Simulation summary

Compound	Symmetry	System	Functional	Remark	Fermi contact hyperfine parameter a of ¹¹⁵In [MHz]	b(¹¹⁵In) (A∥ = a + 2b) [MHz]
cubic In₂O₃	-	S-on-O substitution (SO), charge +3, spin 1/2, about C1 symmetry, nucleus: In with 5 O at 2.07 to 2.25 Å and 1 S at 2.63 Å, 2.63 Å from the atom with the most spin	PBEsol on HSE06 geometries	this charge is never the stable one; the isotropic part lacks core polarization	-56.3	2.01
Ga1 In1 O4 Zn1	P2/m	Hg-on-Ga substitution (HgGa), Ga and Zn ordered in rows, charge 0, spin 1/2, about Cs symmetry, nucleus: In with 6 O at 2.15 to 2.22 Å, 5.67 Å from the atom with the most spin, mean of 2 alike	PBEsol on HSE06 geometries	the isotropic part lacks core polarization	-21.5	0.68